DFT results

PBEsol gives fcc Pt a D(E) averaged from about 0.4 eV below to about 0.4 eV above EF of 1.492 states/eV per atom.
LDA gives a neutral Ge vacancy (next to 1 Ge and 3 Si) in SiGe (space group R3m) (under +2.4% of biaxial strain in the (0001) plane ({111} on the underlying cubic axes), 32-atom cell, Si-rich) a formation enthalpy of 3.6 eV.
r2SCAN gives O replacing F in rhombohedral RhF₃ (space group R3̄c, No. 167) (16.7% O) a net spin magnetic moment per cell of 1 μB and a max. atomic spin moment ms of 0.451 μB.
PET-OMat-S (machine-learned potential) gives trigonal InGaNSb (space group P3m1, No. 156) a volume per atom of 22 Å3/atom.
r2SCAN gives rhombohedral Rb₄Au₇Sn₂ (space group R3̄m, No. 166) a D(E) averaged from about 0.4 eV below to about 0.4 eV above EF of 0.247 states/eV per atom.
PBEsol gives orthorhombic Hf₂TaNbTi₄O₁₆ (space group Imm2, No. 44) a mean Ta–neighbor distance (6 nearest neighbors) of 1.988 Å.
r2SCAN gives a (110)-oriented tetragonal WMoGe₂Si₂ surface (space group P4mm, No. 99) (7.0 Å film) a computed bandgap energy of 0.0 eV.
PBE gives a neutral missing Ru atom in tetragonal BaRu₂P₂ (space group I4/mmm, No. 139) (25-atom cell) a D(E) averaged from about 0.4 eV below to about 0.4 eV above EF of 0.425 states/eV per atom.
MACE-MPA-0 (machine-learned potential) gives monoclinic La₂LuScO₆ (space group Pm, No. 6) a volume per atom of 17 Å3/atom.
PBEsol predicts that a (112̄0)-oriented hexagonal NbP surface (space group P6̄m2, No. 187) (9.9 Å film) has an E_surf of 2.6 J/m².
WC predicts that a (010)-oriented orthorhombic WMoSi₄ surface (space group Cmmm, No. 65) (15.8 Å film) has a work function Φ of 4.5 eV.
LDA gives a (110)-oriented orthorhombic Ni₂GeSi surface (space group Pmm2, No. 25) (9.0 Å film) a work function Φ of 4.8 eV.
PW91 gives the (100) surface of C54 TiGe2 (space group Fddd) (7.6 Å film) (remark: doubtful: it includes the strain energy of another functional's geometry) an E_surf of 1.4 J/m².
SCAN gives Na replacing Sc in orthorhombic MgScGe₂ (space group Amm2, No. 38) (14.3% Na) a D(E) averaged from about 0.4 eV below to about 0.4 eV above EF of 0.415 states/eV per atom.
PBE predicts that a neutral Si vacancy (site 1 of 2) in PdNiSi2 (space group Pmn21) (32-atom cell, from the pure elements) (remark: doubtful: it includes the strain energy of another functional's geometry) has a formation enthalpy of 1.0 eV.
PBE gives a (010)-oriented monoclinic Pb₂O₃ surface (space group P2₁/c, No. 14) (11.5 Å film) an average nearest-neighbor distance ⟨dNN⟩ of 2.183 Å, a height difference between the highest and lowest nuclei in the film of 10.80 Å and a minimum nearest-neighbour distance of 2.060 Å.